Simulation summary

rev-vdW-DF2 predicts that the sublimation 1/2 Os2(C5Me5)2H4(s) → OsC10H17(g) (molecular crystal, space group P2/c, 2 formula units per primitive cell) (remark: this method missed its lab check on differences between like compounds; this functional's sublimation energies depend on the pseudopotentials) has a static energy of sublimation ΔE_sub, phonons and molecular vibrations excluded of 324.8 kJ mol⁻¹ and an enthalpy change on sublimation at 298 K of 318.2 kJ mol⁻¹.

r2SCAN+rVV10//rev-vdW-DF2 predicts that solid Cr(tmeda)(BH4)2 (molecular crystal, space group C2/c, Z = 2 in the primitive cell) (remark: the same calculation in rev-vdW-DF2 missed its lab check on differences between like compounds) has a static energy of sublimation ΔE_sub, phonons and molecular vibrations excluded of 159.8 kJ mol⁻¹ and an enthalpy change on sublimation at 298 K of 153.2 kJ mol⁻¹.

PBE0-D4//rev-vdW-DF2 gives solid Al3Dy(Me)12 (molecular crystal, space group P21/c, Z = 8 in the primitive cell) (remark: the same calculation in rev-vdW-DF2 missed its lab check on differences between like compounds) a static energy of sublimation ΔE_sub, phonons and molecular vibrations excluded of 106.4 kJ mol⁻¹, a molar enthalpy of sublimation at T = 298 K, taken as the electronic sublimation energy minus 2RT of 101.4 kJ mol⁻¹ and a change in D4 dispersion energy on sublimation (static, gas minus crystal) of 116.5 kJ mol⁻¹.

r2SCAN-D4//rev-vdW-DF2 predicts that the sublimation 1/2 Zr2(C8H20N2Si)4(s) → ZrC16H40N4Si2(g) (C8H20N2Si has SMILES CC(C)[N-][Si](C)(C)[N-]C(C)C) (molecular crystal, space group P21/c, Z = 4 in the primitive cell) (remark: the same calculation in rev-vdW-DF2 missed its lab check on differences between like compounds) has a static energy of sublimation ΔE_sub, phonons and molecular vibrations excluded of 167.9 kJ mol⁻¹ and a molar enthalpy of sublimation at T = 298 K, taken as the electronic sublimation energy minus 2RT of 162.9 kJ mol⁻¹.

rev-vdW-DF2 gives solid Os(C10H14)(acac)2 (C10H14 has SMILES CC1=CCC2C=CCC1C2) (molecular crystal, SG P21/c, 4 f.u./primitive cell, hypothetical packing modeled on the Ru analog) (remark: this method missed its lab check on differences between like compounds; this functional's sublimation energies depend on the pseudopotentials) a static energy of sublimation ΔE_sub, phonons and molecular vibrations excluded of 133.7 kJ mol⁻¹, a molar enthalpy of sublimation at T = 298 K, taken as the electronic sublimation energy minus 2RT of 128.8 kJ mol⁻¹, a cohesive energy of the crystal relative to unrelaxed molecules of 137.9 kJ mol⁻¹ and an intramolecular energy change on going from the crystal conformation to the relaxed gas-phase conformation of -4.1 kJ mol⁻¹.

r2SCAN-D4//rev-vdW-DF2 gives solid Mn(C2H12B2N)2 (C2H12B2N has SMILES [BH3-][N+]([BH3-])(C)C) (molecular crystal, space group I-42d, 4 formula units per primitive cell) (remark: the same calculation in rev-vdW-DF2 missed its lab check on differences between like compounds) a static energy of sublimation ΔE_sub, phonons and molecular vibrations excluded of 87.6 kJ mol⁻¹, an enthalpy change on sublimation at 298 K of 83.6 kJ mol⁻¹ and a change in D4 dispersion energy on sublimation (static, gas minus crystal) of 54.7 kJ mol⁻¹.

rev-vdW-DF2 gives solid Al(C13H25N2)(C4H9)2 (C13H25N2 has SMILES CC(=CC(C)=NC(C)(C)C)[N-]C(C)(C)C, C4H9 has SMILES [CH2-]C(C)C) (molecular crystal, space group P21/c, Z = 4 in the primitive cell) (remark: this method missed its lab check on differences between like compounds; this functional's sublimation energies depend on the pseudopotentials) a static energy of sublimation ΔE_sub, phonons and molecular vibrations excluded of 136.6 kJ mol⁻¹, a molar enthalpy of sublimation at T = 298 K, taken as the electronic sublimation energy minus 2RT of 131.6 kJ mol⁻¹, a cohesive energy of the crystal relative to unrelaxed molecules of 141.0 kJ mol⁻¹ and an intramolecular energy change on going from the crystal conformation to the relaxed gas-phase conformation of -4.4 kJ mol⁻¹.

PBE0-D4//rev-vdW-DF2 predicts that solid AlCe(OtBu)7 (molecular crystal, space group R3, 1 formula unit per primitive cell) (remark: the same calculation in rev-vdW-DF2 missed its lab check on differences between like compounds) has a static energy of sublimation ΔE_sub, phonons and molecular vibrations excluded of 124.1 kJ mol⁻¹, an enthalpy change on sublimation at 298 K of 121.8 kJ mol⁻¹ and a change in D4 dispersion energy on sublimation (static, gas minus crystal) of 149.8 kJ mol⁻¹.

r2SCAN-D4//rev-vdW-DF2 predicts that solid Re(C13H19)(CO)2 (C13H19 has SMILES C=CCCc1c(C)c(C)c(C)[c-]1C) (molecular crystal, space group P21/c, Z = 4 in the primitive cell) (remark: the same calculation in rev-vdW-DF2 missed its lab check on differences between like compounds) has a static energy of sublimation ΔE_sub, phonons and molecular vibrations excluded of 109.5 kJ mol⁻¹, a molar enthalpy of sublimation at T = 298 K, taken as the electronic sublimation energy minus 2RT of 104.6 kJ mol⁻¹ and a change in D4 dispersion energy on sublimation (static, gas minus crystal) of 66.5 kJ mol⁻¹.

r2SCAN+rVV10//rev-vdW-DF2 gives solid Y(hfac)3(C4H6N2)2 (C4H6N2 has SMILES Cn1ccnc1) (hypothetical C2/c molecular crystal with the packing of its Dy counterpart, primitive cell with Z = 2, disorder represented by an ordered model) (remark: the same calculation in rev-vdW-DF2 missed its lab check on differences between like compounds) a static energy of sublimation ΔE_sub, phonons and molecular vibrations excluded of 194.2 kJ mol⁻¹ and an enthalpy change on sublimation at 298 K of 187.0 kJ mol⁻¹.

r2SCAN+rVV10//rev-vdW-DF2 predicts that the sublimation 1/2 Er2(OtBu)2(C5H5)4(s) → ErC14H19O(g) (molecular crystal, space group P21/c, Z = 2 in the primitive cell) (remark: the same calculation in rev-vdW-DF2 missed its lab check on differences between like compounds) has a static energy of sublimation ΔE_sub, phonons and molecular vibrations excluded of 194.7 kJ mol⁻¹ and an enthalpy change on sublimation at 298 K of 185.4 kJ mol⁻¹.

r2SCAN-D4//rev-vdW-DF2 gives solid Cr(C5H7O3)3 (C5H7O3 has SMILES COC(=O)C=C(C)[O-]) (molecular crystal, SG P-1, 2 f.u./primitive cell, hypothetical packing modeled on the Al analog) (remark: the same calculation in rev-vdW-DF2 missed its lab check on differences between like compounds) a static energy of sublimation ΔE_sub, phonons and molecular vibrations excluded of 134.8 kJ mol⁻¹, an enthalpy change on sublimation at 298 K of 129.7 kJ mol⁻¹ and a change in D4 dispersion energy on sublimation (static, gas minus crystal) of 80.0 kJ mol⁻¹.